Crystal	Space group	Theory	Remark	Result	experiment
Pt2Cu3 intermetallic	I4/mmm	SevenNet-0 (machine-learned potential)	doubtful: it relaxed to a cell whose proportions differ from the given one's by over 8%	atomic volume 13.3 Å³ per atom	-
ScAg4 intermetallic	I4/m	PBEsol	-	density 9.212 g/cm3; average nearest-neighbor distance 2.881 angstrom; a-axis length 6.523 angstrom; length of lattice vector c 4.037 angstrom; average distance from the Ag site to its 12 nearest neighbors 2.896 angstrom	a = 6.574, c = 4.069 Å (MoNi4 type (D1a), powder)